Computed values

NaBC (P63/mmc) / PBEsol / optical transition energy (median) 3.130 eV
Pb6SiO8 (F-43m) / MS1 / optical transition energy (median) 5.483 eV